First-principles data

When a lattice Te atom given an initial recoil energy in Sb2Te3 (tetradymite structure, PKA bonded to 3 Sb, 140-atom supercell at 0 K, r2SCAN+rVV10 lattice constants, recoil direction [-1 0.34 0.66 -0.45], 100° off the nearest bond direction, impact parameter 1.7 Å to the Te atom 3.5 Å ahead) is calculated with r2SCAN molecular dynamics (remark: not checked against measurements), the stored energy E_stored of the relaxed displacement damage from a primary knock-on atom of 17.2 eV is 2.71 eV, the stored energy E_stored of the relaxed displacement damage from a primary knock-on atom of 22.6 eV is 2.28 eV and the stored energy E_stored of the relaxed displacement damage from a primary knock-on atom of 24.8 eV is 4.33 eV.
We ran PBEsol on r2SCAN geometries on a lattice S atom given an initial recoil energy in MoS2 (2H, bonded to 3 Mo, 150 atoms at 0 K, r2SCAN+rVV10 lattice, kick [-0.11 -0.89 1 -0.55], 104° off bond, 1.1 Å impact parameter with the S atom 4.7 Å ahead, one run after a 14.3 eV kick) (remark: not checked against measurements) and found that its total formation energy of the relaxed residual defects is 6.13 eV.
When a lattice As atom given an initial recoil energy in AlAs (F-43m) (46.9 eV PKA bonded to 4 Al, 144-atom supercell, 0 K, recoil along [-0.08 -1 -0.75], 33° from the direction to a bonded neighbor, impact parameter 0.6 Å relative to the As atom 4.0 Å ahead, single trajectory) is calculated with DFT-r2SCAN (remark: not checked against measurements), the total formation energy of the relaxed residual defects is 12.76 eV.
When a lattice W atom given an initial recoil energy in WS2 (2H, bonded to 6 S, 150 atoms at 0 K, r2SCAN+rVV10 lattice, kick [-1 0.73 0.27 -0.02], 55° off bond, 0.8 Å impact parameter with the W atom 3.1 Å ahead, one run after a 51.4 eV kick) is calculated with PBEsol on r2SCAN geometries (remark: not checked against measurements), the total formation energy of the relaxed residual defects is 13.18 eV.
We ran r2SCAN molecular dynamics on a lattice P atom given an initial recoil energy in GaP (F-43m) (PKA coordinated by 4 Ga, 144-atom supercell, 0 K, recoil direction [0.32 -0.48 1], 26° from the direction to a bonded neighbor, impact parameter 1.0 Å with the Ga atom 2.1 Å ahead) (remark: not checked against measurements) and found that its stored energy E_stored of the relaxed displacement damage from a primary knock-on atom of 39.1 eV is 5.31 eV and its stored energy E_stored of the relaxed displacement damage from a primary knock-on atom of 42.8 eV is 6.43 eV.